formula  space group  system  theory  formation energy per atom [eV atom⁻¹]
Mn2P  P-62m, hexagonal  FM spin arrangement  PBE  -0.51